We ran HSEsol+SOC on TiPtPd2 (P4/mmm) (on the lattice of HfPtPd2) and found that its theoretical band gap is 0.00 eV.
We ran DFT-LDA on ZrPt2S2Se4 (No. 8) and found that its theoretical band gap is 0.48 eV.